DFT results

| formula | symmetry | theory | total spin magnetic moment with spin-orbit coupling [μB per formula unit] |
|---|---|---|---|
| Al3LaO12Sr3Ta | Amm2, no. 38 | DFT-r2SCAN | 0.98 |